{"compound": "CaSnGeO5", "space_group": "P-1, no. 2", "system": "temperature: 300, mass of: Sn, mass: 72.6", "method": "Boltzmann equation in r²SCAN, with Sn's mass set to 72.6", "average lattice thermal conductivity at 300 K (BTE, r2SCAN) with the atomic mass of one element changed [W/m·K]": 3.25, "largest eigenvalue of κ_lat (r2SCAN, phonon BTE, T = 300 K, one element's mass altered) [W/m·K]": 3.71, "lattice thermal conductivity along the least conductive direction at 300 K (BTE, r2SCAN, one element's atomic mass modified) [W/m·K]": 2.50, "r2SCAN-BTE phonon thermal conductivity anisotropy factor (highest/lowest direction) at 300 K after changing the atomic mass of one element": 1.48, "orientationally averaged lattice thermal conductivity κl at 300 K with monoisotopic elements and mass substitution on one species (Peierls–Boltzmann equation, r2SCAN) [W/m·K]": 3.27, "mean fractional linewidth ⟨Γ/ω⟩ at T = 300 K from the phonon BTE (r2SCAN, one element assigned a different mass) [%]": 3.43}
{"compound": "MgCd4S5", "space_group": "I-4, no. 82", "method": "HSE06+D3", "net magnetic moment μ [μB/atom]": 0.0}
{"compound": "Nd3Cu3Sb4", "space_group": "I-43d, no. 220", "method": "r²SCAN+rVV10", "compression modulus [GPa]": 82}
{"compound": "Mg2Au", "space_group": "I4/mcm", "method": "the Boltzmann equation for a metal (on r²SCAN's electron-phonon coupling, with PBEsol's spin-orbit correction)", "electron mean free path λ at 300 K (r2SCAN, with any SOC correction) [nm]": 18.3, "resistivity due to phonon scattering at 300 K, calculated with the r2SCAN functional and any correction for spin-orbit interaction [μΩ·cm]": 7.43, "electrical resistivity of a square nanowire 8 nm wide at 300 K (r2SCAN, with any SOC correction) [μΩ·cm]": 23.0, "electron momentum relaxation time at 300 K (Drude model) [fs]": 15.2, "resistivity along the most resistive direction divided by that along the least resistive (r²SCAN, any spin-orbit correction included)": 1.33, "lowest principal value of ρe-ph at 300 K from r2SCAN with any correction for spin-orbit interaction [μΩ·cm]": 6.82}
{"compound": "Ba2Sr5B4S13", "space_group": "C2/c, no. 15", "method": "HSE06, with r²SCAN's spin-orbit correction", "calculated band gap energy Eg of the photodiode material [eV]": 3.54}
{"compound": "Y2GeO2", "space_group": "I4/mmm, no. 139", "method": "r²SCAN+rVV10", "ρ [g/cm^3]": 5.02, "decomposition energy (negative if stable) [meV per atom]": 190, "cohesive energy [eV/atom]": 6.40, "total density of states (TDOS) at EF [per eV per atom]": 0.35}
{"compound": "Sr2La2O5", "space_group": "Cmce", "method": "HSE06, on the structure from r²SCAN+rVV10, of the electrons alone, at long wavelengths", "refractive index n (HSE06)": 2.003, "Δn (HSE06)": 0.061}
{"compound": "monoclinic MgWO4", "method": "r²SCAN+U", "four-phonon scattering fraction for heat-carrying modes at 300 K from the Boltzmann transport equation with r2SCAN+U [%]": 3.9}
{"compound": "Cu2HgSiTe3Se", "space_group": "Cm", "system": "(010) surface", "method": "r²SCAN", "specific surface energy [J/m^2]": 0.4}
{"compound": "Sr3Al8", "space_group": "Immm", "method": "r²SCAN", "ratio of the two largest principal plasma energies (smaller/larger)": 0.84, "fraction of incident solar radiation absorbed by a flat surface [%]": 43, "daylight transmittance at a film thickness of 10 nm [%]": 19, "plasmonic quality factor −ε1/ε2 at 633 nm": 0.00, "R(633 nm) [%]": 54, "633 nm reflectivity contrast between light polarizations [points]": 5}
{"compound": "ZrNi3Ga2", "space_group": "P63/mmc", "method": "r²SCAN, from the Fermi surface", "directionally averaged Drude plasma energy [eV]": 3.58}
{"compound": "Na3As-type Na3P", "method": "r²SCAN", "shear modulus [GPa]": 17, "Young's modulus of elasticity [GPa]": 42}
{"compound": "Sc4Co3Ru", "space_group": "P4/mmm, no. 123", "method": "r²SCAN", "volume [Å³/atom]": 16}
{"compound": "CaCoZr(PO4)3", "space_group": "R3c, no. 161", "method": "r²SCAN+U", "remark": "without scattering by spins", "r2SCAN+U phonon thermal conductivity in the a direction at 300 K from Boltzmann transport theory [W/m·K]": 1.55, "κ_lat,b (300 K, BTE, r²SCAN+U) [W/m·K]": 1.55, "phonon thermal conductivity in the c direction at 300 K from the BTE with r2SCAN+U force constants [W/m·K]": 1.30, "lattice thermal conductivity along the most conductive direction at 300 K (BTE, r2SCAN+U) [W/m·K]": 1.55, "directionally averaged isotopically pure lattice thermal conductivity κ_lat at 300 K from the Boltzmann transport equation with r²SCAN+U [W/m·K]": 1.47}
{"compound": "Hf2ZrCo9 (11-20) surface", "space_group": "R-3m, no. 166", "method": "r²SCAN", "specific surface energy [J/m^2]": 2.4}
{"compound": "TiV3", "space_group": "Fm-3m, no. 225", "method": "r²SCAN", "heat of formation [eV/atom]": 0.0}